First-principles data

Compound, Space group, Case, Theory, Remark, Result
BeZnSn2As4, I-42m, "(100) surface, 5.8 Å film", LDA, -, E_vac − EF 4.63 eV
intermetallic Sc2Rh4ZnGa, P4/mmm, "neutral Zn-on-Rh antisite (Zn_Rh), 32-atom supercell, elemental reference states", r²SCAN, -, E_form 1.36 eV
intermetallic Ti4AgZn, P4/mmm, -, SevenNet-l3i5 (machine-learned potential), without LO-TO splitting, top zone-centre optical mode 266 cm-1
MgZn2O3 (magnesium zinc oxide), Cc, "(010)-oriented surface, 9.6 Å thick layer", r²SCAN, -, ionisation energy 5.74 eV
intermetallic V3Mo8, C2/m, "Nb-for-vanadium substitution (Nb_V) (site 2 of 2), 1 out of 9", SOGGA11, doubtful: it includes the strain energy of another functional's geometry, ΔE_sub 0.10 eV
TiSn2S2Se4, C2/m, "free-standing 2D crystal, layer count 1", HSE06+D3, -, ionisation energy 6.20 eV
ZrWO4 (zirconium tungsten oxide), I41/amd, "neutral interstitial Ne atom (Ne_i), cell size N_atoms = 24", r2SCAN-L, -, DOS within ~0.4 eV of EF 0.630 states/eV per atom
TiCo3, R-3m, "(0001) surface, 12.3 Å film", BEEF-vdW, doubtful, E_vac − EF 4.82 eV
LiVSi2O6 clinopyroxene, C2/c, "(001)-oriented surface, 4.9 Å thick layer", HSE06, doubtful: it includes the strain energy of another functional's geometry, surface formation energy 1.47 J m⁻²
intermetallic PdAu4Ag3, I4/mmm, "(100)-oriented surface, 6.1 Å thick layer", HSE06, doubtful: it includes the strain energy of another functional's geometry, surface formation energy 0.99 J m⁻²
zirconium monotelluride (ZrTe), P-6m2, -, r2SCAN+rVV10, -, DOS within ~0.4 eV of EF 0.214 states/eV per atom
Y3CTe, Cmcm, "(100)-oriented surface, 7.6 Å thick layer", PBEsol, -, E_vac − EF 3.03 eV